Computed values

| Formula | Space group | Case | Theory | Remark | Isotropic component of the ¹⁷⁷Hf hyperfine tensor [MHz] | ¹⁷⁷Hf anisotropic hyperfine parameter b (A∥ = a + 2b) [MHz] |
|---|---|---|---|---|---|---|
| HfZrO4 (HZO) | Pc | complex formed by C replacing O and Si replacing Hf, polar orthorhombic phase, Hf and Zr in alternate (001) planes, charge +1, spin 1/2, on the O site with 2 Hf and 1 Zr at a mean 2.11 Å, about C1 symmetry, nucleus: Hf with 7 O at 2.09 to 2.24 Å, 3.11 Å from the atom with the most spin | r²SCAN on HSE06 geometries | the isotropic part lacks core polarization | 24.4 | 1.18 |
| monoclinic hafnium oxide | - | complex formed by Ca replacing Hf and F replacing O, charge 0, spin 1/2, on the O site with 3 Hf at a mean 2.08 Å, about C1 symmetry, nucleus: Hf with 7 O at 2.02 to 2.34 Å, 2.04 Å from the atom with the most spin | PBEsol on HSE06 geometries | this charge is never the stable one; the isotropic part lacks core polarization | -18.3 | -0.96 |
| HfSiO4 | I41/amd | vanadium (V, which isn't a vacancy) on Hf's site, charge 0, spin 1/2, about D2d symmetry, nucleus: Hf with 8 O at 2.11 to 2.27 Å, 3.58 Å from the atom with the most spin, mean of 4 alike | HSE | hardly checked against measurements for such a metal; the isotropic part lacks core polarization | 1.30 | -0.16 |
| α-quartz silica | P3221 | complex formed by Hf replacing Si and Zr replacing Si, charge -1, spin 1/2, about C1 symmetry, nucleus: Hf with 4 O at 1.92 to 1.95 Å, part of the defect, 3.06 Å from the atom with the most spin | DD-PBE0 on HSE06 geometries | hardly checked against measurements for such a metal; a lower, rearranged state exists; the isotropic part lacks core polarization | 125 | 14.5 |
| monoclinic gallium oxide | - | complex formed by Hf replacing Ga and Li replacing Ga, charge +1, spin 1, on the Ga site with 4 O at a mean 1.84 Å and the Ga site with 6 O at a mean 2.00 Å, about C1 symmetry, nucleus: Hf with 6 O at 2.02 to 2.15 Å, part of the defect, 4.85 Å from the atom with the most spin | r²SCAN on HSE06 geometries | the isotropic part lacks core polarization | -0.09 | 0.02 |